First-principles data

formula  symmetry  case  theory  result
AgSbTe  C2/m  -  r2SCAN+rVV10  volumetric mass density 7.10 g cm⁻³; energy above the convex hull of competing phases 50 meV/atom; cohesion energy 2.85 eV/atom; DOS at the Fermi level 0.21 per eV per atom
BaVN2  P4/nmm  no spin  r2SCAN+rVV10  volumetric mass density 5.99 g cm⁻³; cohesion energy 5.37 eV/atom
TiSe3  P21/m  -  r2SCAN+D4  volumetric mass density 5.38 g cm⁻³; energy above the convex hull of competing phases 14 meV/atom
monoclinic Ca2Pt2Si  No. 15  -  r2SCAN+rVV10  volumetric mass density 8.12 g cm⁻³; energy above the convex hull of competing phases -21 meV/atom; cohesion energy 5.36 eV/atom; DOS at the Fermi level 0.43 per eV per atom
triclinic Sc2Se5O13  No. 2  -  r²SCAN  volumetric mass density 4.15 g cm⁻³; energy above the convex hull of competing phases 0 meV/atom; cohesion energy 4.45 eV/atom
monoclinic Mg8Cd4Zn3SnS16  No. 8  spin-restricted  r2SCANh  volumetric mass density 3.32 g cm⁻³
orthorhombic CaSn2O3  No. 62  -  r2SCAN+rVV10  volumetric mass density 5.03 g cm⁻³; energy above the convex hull of competing phases 114 meV/atom; cohesion energy 4.98 eV/atom
monoclinic CuMn2O5  No. 15  -  r2SCAN+U+rVV10  volumetric mass density 5.50 g cm⁻³; energy above the convex hull of competing phases 83 meV/atom